Calculated properties

| Crystal | Case | Functional | Remark | Result |
|---|---|---|---|---|
| a-InGaZnO₄ (cooling rate 270 K/ps) | O atom (bonded to 1 In, 1 Ga and 2 Zn; 3.50 Å from the defect) at interstitial H (charge +1; as a hydroxyl; nearest metals In at 2.4 Å, In at 2.6 Å, Zn at 2.8 Å, Zn at 2.8 Å and Ga at 2.8 Å) | HSE06 on r2SCAN geometries | such values missed their lab check; a learned potential made the glass | C_Q(¹⁷O) 1.59 MHz |
| wurtzite AlN co-doped with Mg (16.7% of cation sites) and Ti (16.7% of cation sites) | (0001)-oriented film at -1% biaxial strain, single Al₃₂Mg₈Ti₈N₄₈ special quasirandom structure | GGA-PBEsol | not checked against measurements | static dielectric constant perpendicular to c at fixed strain 9.83; ε33^S (static) 12.12 |